Computed values

Within r2SCAN on HSE06 geometries, C on O's site next to C on O's site in monoclinic HfO2 (space group P21/c) (charge +1, spin 1/2, on the O site with 3 Hf at a mean 2.08 Å and the O site with 3 Hf at a mean 2.08 Å, about C1 symmetry, nucleus: O with 4 Hf at 2.15 to 2.26 Å, 2.98 Å from the atom with the most spin) is found to have a quadrupole coupling eQVzz/h of ¹⁷O of 0.45 MHz and a net spin on the atom (in its Voronoi cell) of 0.023 electrons.